First-principles data

ZrCr6Ge6 (P6/mmm), -1.5% uniaxial strain along [0001]
functional: PBEsol
density of states within about 0.4 eV of the Fermi level: 0.853 states/eV per atom
energy relative to the unstrained cell: 3.787 meV/atom
uniaxial stress, positive in tension: -5.864 GPa

AsBi2In6Ti15 (Fmmm, no. 69)
functional: rev-vdW-DF2
density of states within about 0.4 eV of the Fermi level: 0.948 states/eV per atom

FeRh2Te4 (P-1, no. 2)
functional: LDA
density of states within about 0.4 eV of the Fermi level: 0.678 states/eV per atom
largest spin moment on one atom: 1.565 μB

BaLa5S8 (I-4, no. 82)
functional: r2SCAN
density of states within about 0.4 eV of the Fermi level: 0.619 states/eV per atom
shear modulus (Hill average): 32.77 GPa
Young's modulus (Hill average): 85.12 GPa
elastic constant C11: 120.8 GPa
elastic constant C12: 45.36 GPa
elastic constant C13: 44.00 GPa

CoSSe (Pmn21, no. 31), spins ferromagnetic
functional: HSE06
density of states within about 0.4 eV of the Fermi level: 0.199 states/eV per atom
spin polarisation near the Fermi level: 99.40 %
largest spin moment on one atom: 1.182 μB

Al3Ni2Ru4Ti3 (P-3m1, no. 164), P-3m1 order with 33% unlike pairs
functional: PBEsol
density of states within about 0.4 eV of the Fermi level: 0.445 states/eV per atom
spin polarisation near the Fermi level: 2.10 %
largest spin moment on one atom: 0.146 μB
energy relative to the P-3m1 order with 67% unlike pairs: -2.725 meV/atom

Al6AsN4P (P3m1, no. 156), on the lattice of Ga6N4PAs
functional: HSE06
density of states within about 0.4 eV of the Fermi level: 0.041 states/eV per atom

Mg2NiSe4 (Imma, no. 74)
functional: SCAN
density of states within about 0.4 eV of the Fermi level: 0.475 states/eV per atom